diaspore (HAlO2) (Pnma, No. 62), (010) surface plane, film 5.7 angstroms in thickness
functional: DFT (PBEsol)
electron affinity χ: 2.8 eV

monoclinic ordered Hf0.75Zr0.25Se2 (P2/m, No. 10), two-dimensional structure, 2-layer stack
functional: PBE+D3(BJ)
electron affinity χ: 5.1 eV

Cd2SiO4 (Pbam), (010) surface, 4.9 Å film
functional: DFT-LDA
electron affinity χ: 4.5 eV

monoclinic BiSbTe3 (P2/m, No. 10), two-dimensional structure, layer count 1
functional: r2SCAN+D4
electron affinity χ: 4.3 eV

CdZnO2 (R3m), (11-20) surface, 8.4 Å film
functional: DFT (PBE)
electron affinity χ: 4.9 eV

MoWS4 (Cm), sheet, 1 layer
functional: SCAN
electron affinity χ: 4.1 eV

(11-20)-oriented trigonal AlB2P3 surface (P3m1, No. 156), film 3.4 angstroms in thickness
functional: DFT (PBE)
electron affinity χ: 4.1 eV

GaSe, sheet
functional: HSE06 hybrid DFT
electron affinity χ: 3.5 eV